clean Ru(0001) single-crystal surface, ordered monolayer of the phosphonic acid C6H2F5O3P (R-PO(OH)2 → RPO3H* + ½ H2, R = pentafluorophenyl) / BEEF-vdW on rev-vdW-DF2 geometries (remark: this kind of calculation missed its lab check) / surface density that minimises the energy per adsorbed molecule (2.65, 3.17 and 3.97 compared): 3.97 molecules/nm²